First-principles data

formula; system; functional; remark; result
Ge(111), with one H on each top Ge atom; etch step (*Ge)3GeBr + HF(g) → (*Ge)2GeBrF + *GeH (HF breaking the Ge-Ge back bond), 1.25 nm² cell; ωB97M-V//r2SCAN+rVV10; r2SCAN+rVV10 missed its lab check on barriers; "activation energy from the adsorbed state 2.48 eV; transition state energy with respect to the separated reactants 2.23 eV; reverse barrier 1.58 eV"
non-crystalline SiO₂ bearing 4.1 surface OH groups per nm²; reaction O-H* + SiMe2Cl2 → O-SiMe2Cl* + HCl (first ligand exchange), simulation box cross-sectional area: 1.45 nm2; r2SCAN+rVV10; "this method missed its lab check on barriers; one patch of a glass that a learned potential made"; "activation energy from the adsorbed state 1.28 eV; TS energy relative to isolated reactants 0.48 eV; reverse energy barrier from the product state before desorption 1.16 eV; overall energy barrier including desorption (largest rise from any state to a subsequent one) 1.28 eV"